We ran r2SCAN+rVV10 on CdSnAsSb (space group No. 9) (remark: doubtful: it includes the strain energy of another functional's geometry) and found that its formation energy is -0.11 eV per atom.

We ran BEEF-vdW on Ca₃Li₂Al (space group No. 123) and found that its formation energy is -0.06 eV per atom.

We ran r2SCAN+SOC on IrCuAl4 (space group C2/m) and found that its formation energy is -0.42 eV per atom.

When Lu₂S₂Te (space group No. 71) is calculated with DFT-r2SCAN, the formation energy is -2.09 eV per atom.

We ran DFT-r2SCAN on Ni₈Al₃C (space group No. 89) and found that its formation energy is 0.00 eV per atom.

We ran DFT-r2SCAN on Ag₂Pd₃Zn (space group No. 123) and found that its formation energy is -0.28 eV per atom.

When BaLaCoO₄ (space group No. 107) is calculated with DFT-HSE06 (remark: doubtful: it relaxed to a cell whose proportions differ from the given one's by over 8%), the formation energy is -2.47 eV per atom.

We ran mBEEF on BaSr₂Hf₃O₉ (space group No. 123) (remark: doubtful: it includes the strain energy of another functional's geometry) and found that its formation energy is -3.67 eV per atom.